monoclinic Ag2 Cd1 S3 Se1 Si1 (Cm, no. 8) / HISS+SOC / m_e*: 0.22 m₀
orthorhombic vanadium selenide VSe2 (Cmce, no. 64), isolated sheet, 1 monolayer / HSE06+D3(BJ) / net spin moment: 0.3 μB per atom
rhombohedral zirconium carbide Zr5C4(10-11) (R-3m, no. 166), 11.5 Å thick film / r2SCAN / average DOS within approximately ±0.2 eV of the Fermi level: 0.529 states/eV per atom
Ti2AlSn (P4/mmm), neutral Al interstitial, 32-atom cell, from the pure elements / HSE06 (remark: doubtful: it includes the strain energy of another functional's geometry) / E_form: 3.5 eV